{"formula": "CuMgO₈S₂", "sg": "P2₁/c", "xc": "r2SCAN+U", "net moment [μB/atom]": 0.00}
{"formula": "Gd₄O₁₂Ti₃", "sg": "P-1", "xc": "DFT-r2SCAN", "remark": "the magnetic order is undecided", "net moment [μB/atom]": 0.00}
{"formula": "ZnAlAsSe", "sg": "R3m", "xc": "r2SCAN+rVV10", "net moment [μB/atom]": 0.00}
{"formula": "Ca2FeNbO6", "sg": "R3", "xc": "r2SCAN+U", "net moment [μB/atom]": 0.00}
{"formula": "ZrGeSi", "sg": "Cmcm", "xc": "DFT-r2SCAN", "net moment [μB/atom]": 0.00}
{"formula": "(Se2S2)(SO3F)2", "sg": "P-1", "xc": "HSE06+D3", "net moment [μB/atom]": 0.00}
{"formula": "Al₂Ge₇Se", "sg": "I-4m2", "xc": "r2SCAN+rVV10", "net moment [μB/atom]": 0.00}
{"formula": "MgOSc₂", "sg": "R-3m", "xc": "DFT-r2SCAN", "net moment [μB/atom]": 0.00}
{"formula": "HgTl₆Zr", "sg": "P4mm", "xc": "DFT-r2SCAN", "net moment [μB/atom]": 0.00}
{"formula": "ordered ScPd₂Sn₀.₅Ge₀.₅", "sg": "P4/mmm", "xc": "DFT-PBEsol", "net moment [μB/atom]": 0.00}
{"formula": "Hg₂Li₈Sn", "sg": "R-3m", "xc": "DFT-r2SCAN", "net moment [μB/atom]": 0.00}
{"formula": "GeNd₂O₅", "sg": "P2₁/c", "xc": "DFT-r2SCAN", "remark": "4f moments left out", "net moment [μB/atom]": 0.00}
{"formula": "B₂GaLaO₆", "sg": "R-3", "xc": "DFT-r2SCAN", "net moment [μB/atom]": 0.00}
{"formula": "CF₆O", "sg": "Cm", "xc": "r2SCAN+rVV10", "net moment [μB/atom]": 0.00}
{"formula": "LiZnPSe4", "sg": "I-4", "xc": "r2SCAN+rVV10", "net moment [μB/atom]": 0.00}
{"formula": "Bi₃Cl₁₆Li₃PbZn", "sg": "P-4", "xc": "r2SCAN+rVV10", "net moment [μB/atom]": 0.00}
{"formula": "Ga₄Zn₃", "sg": "R-3", "xc": "DFT-r2SCAN", "net moment [μB/atom]": 0.00}
{"formula": "Ni₉O₁₄", "sg": "R3", "xc": "r2SCAN+U", "remark": "the magnetic order is undecided", "net moment [μB/atom]": 0.35}
{"formula": "FeGa₃N₄", "sg": "Pmm2", "xc": "DFT-r2SCAN", "net moment [μB/atom]": 0.00}
{"formula": "BiInO3", "sg": "Pna21", "xc": "HSEsol", "net moment [μB/atom]": 0.00}
{"formula": "ThB2C", "sg": "R-3m", "xc": "r2SCAN+rVV10", "net moment [μB/atom]": 0.00}
{"formula": "BeSb₂Si", "sg": "Pmma", "xc": "DFT-r2SCAN", "net moment [μB/atom]": 0.00}
{"formula": "TlMo3Te3", "sg": "P63/m", "xc": "r2SCAN+rVV10", "net moment [μB/atom]": 0.00}
{"formula": "LiNRu₈", "sg": "P3m1", "xc": "DFT-r2SCAN", "net moment [μB/atom]": 0.00}
{"formula": "Li6VSe4Br3", "sg": "R3", "xc": "DFT-r2SCAN", "net moment [μB/atom]": 0.00}
{"formula": "CuNa₂O₄Zr", "sg": "C2/m", "xc": "r2SCAN+U", "net moment [μB/atom]": 0.00}
{"formula": "Ge3SiO8", "sg": "Cmmm", "xc": "DFT-r2SCAN", "net moment [μB/atom]": 0.00}
{"formula": "Mg3Ga2SiO8", "sg": "P4332", "xc": "DFT-r2SCAN", "net moment [μB/atom]": 0.00}
{"formula": "LiMo₃N₄", "sg": "P6₃/mmc", "xc": "DFT-r2SCAN", "net moment [μB/atom]": 0.00}
{"formula": "OsReTaTi", "sg": "F-43m", "xc": "DFT-HSE06", "net moment [μB/atom]": 0.00}
{"formula": "RaNbO3", "sg": "P63/mmc", "xc": "DFT-r2SCAN", "net moment [μB/atom]": 0.00}
{"formula": "As₂Sb₈Zn₁₃", "sg": "C2", "xc": "DFT-r2SCAN", "net moment [μB/atom]": 0.00}